## In₂Te₅ (space group Cmc2₁, orthorhombic)
DFT (LDA) results
remark: doubtful
hole eff. mass (directional harmonic avg.): 0.299 m₀